First-principles data

the aqueous cleavage of the Si-O bond of Si(CH3)-O at a corner of the cage Si4O6, whose other corners bear H (a cluster model of a low-k organosilicate) by water (helped by H3PO4), 3 further explicit waters, etchant at 1 mol/L, direct path with no adduct / ωB97M-V/SMD//B3LYP-D4 (remark: this method missed its lab check) / Eel(reactant complex) − Eel(separated reactants): -31.2 kJ/mol / electronic energy of the transition state relative to the separated reactants (Si-O forms, Si-O breaks and 4 H transfers): 20.2 kJ/mol / Eel(product complex) − Eel(separated reactants): -94.4 kJ/mol
gaseous Ni(OH)(Me-amd), name: (N,N'-dimethylacetamidinato)(hydroxo)nickel / ωB97M-V//ωB97X-D3(BJ) (remark: not checked against measurements; a ground state's spin is unsure) / adiabatic ionisation potential (AIP): 7.50 eV
Si2H6(ads) → 2 SiH3(ads) on Mo(110) with 5.3 preadsorbed Cl atoms per nm², simulation cell of 1.12 nm² in the surface plane / harmonic transition-state theory on RPBE//rev-vdW-DF2 (remark: an adsorbate has partly split; it may split as it lands; the layer rearranges into a higher form than its reference, and a lower one may exist) / lg(k_fwd/s⁻¹) at 200 °C: 8.3 / lg(k_fwd/s⁻¹) at 300 °C: 9.1 / lg(k_fwd/s⁻¹) at 400 °C: 9.7
(-111) surface of monoclinic ZrO2, bare at first, then loaded with 5.3 HF per nm², lateral cell area of 1.33 nm² / HSE06//r2SCAN+rVV10 (remark: a rebuilt layer, which a real surface needn't reach) / E_VBM − E_vac of the slab: -7.63 eV / E_LUMO − E_vac of the slab: -2.46 eV
F_O defect in a-Ga-Zn-O (Ga/Zn = 2/1), O site originally coordinated by two Ga (1.83, 1.94 Å) and one Zn (2.09 Å), Fermi level at the CBM, referenced to ½F2 and ½O2 / HSE (remark: a learned potential made the glass; not checked against measurements; one site in one model) / defect formation energy, q = +1: -0.33 eV / defect formation energy, q = -1: 0.70 eV
clean Si(001)-2×1, strained by −3.0% in its plane, reaction SiH4(g) → SiH3* + H* (dissociative adsorption) at the two atoms of one dimer (bare Si and bare Si), 2.22 nm² cell / transition-state theory on rev-vdW-DF2//r2SCAN+rVV10 (remark: r2SCAN+rVV10 missed its lab check on barriers) / log10 of the reaction rate per free site in s⁻¹ from the gas at 1 Torr and 400 °C: 2.4 / log10 of the reaction rate per free site in s⁻¹ from the gas at 1 Torr and 600 °C: 2.6 / log10 of the reaction rate per free site in s⁻¹ from the gas at 1 Torr and 800 °C: 2.7 / log10 of the reaction rate per free site in s⁻¹ from the gas at 1 Torr and 1000 °C: 2.9 / log10 of the rate constant in s⁻¹ from the adsorbed state at 400 °C: 9.3 / log10 of the rate constant in s⁻¹ from the adsorbed state at 600 °C: 9.9
L10 TiGa, single-crystalline, (111) top surface, in-plane current with I ⟂ [1-10], specularity parameter p = 0 at all surfaces / r2SCAN + a Boltzmann size-effect model (remark: not checked against measurements; its bulk resistivity comes from a calculation that missed its lab check) / line resistivity at 295 K (5 nm CD, aspect ratio 1): 49.5 micro-ohm cm / line resistivity at 295 K (10 nm CD, aspect ratio 1): 35.8 micro-ohm cm / line resistivity at 295 K (20 nm CD, aspect ratio 1): 28.7 micro-ohm cm
a-HfO2/a-SiO2 stack, O atom (bonded to 3 Hf at 2.03 to 2.11 Å; 5.2 Å into the amorphous HfO2 from the interface) in a stack / r2SCAN ΔSCF on HSE06 geometries (remark: atoms' shifts narrowly missed their lab check; one small model of the interface) / O 1s binding energy shift relative to the average inside the amorphous HfO2: 0.34 eV
gaseous TaF5(CO)⁻, doublet, anion of: carbonylpentafluorotantalum / ωB97X-D3(BJ) / maximum Hirshfeld spin population ρs(F): 0.05 / Hirshfeld Nα − Nβ for the carbonyl ligand: 0.51
gamma-indium monoselenide, Sb replacing Se, substitutional site 3a, coordination number 3 with In ligands, mean bond length at the site 2.65 Å / r2SCAN+rVV10 / dNN(Sb–In) at q = 0: 2.76 Å / off-centre displacement of the Sb atom at charge 0: 0.33 Å / dNN(Sb–In) at q = -1: 2.76 Å / off-centre displacement of the Sb atom at charge -1: 0.38 Å
single Cu adatom on uncoated GaN(10-10) / rev-vdW-DF2 (remark: the same calculation in r2SCAN+rVV10 missed its lab check on metal adatoms) / adatom adsorption energy, E_ads = E(slab+atom) − E(slab) − E(atom): -2.193 eV
amorphous oxide with a metal composition of In:Ga:Zn = 1:1:2, O atom (bonded to 1 In and 3 Zn; 3.79 Å from the defect) at an O vacancy holding one H (charge +1; as H on metal; the missing O was bonded to 1 In, 1 Ga and 2 Zn; nearest metals Zn at 1.9 Å, Ga at 1.9 Å, In at 2.2 Å, Zn at 2.4 Å and In at 3.4 Å) / HSE06 on r2SCAN geometries (remark: such values missed their lab check; a learned potential made the glass; the sign means little, as η is near 1) / electric quadrupole coupling constant C_Q of the O-17 nucleus: -2.88 MHz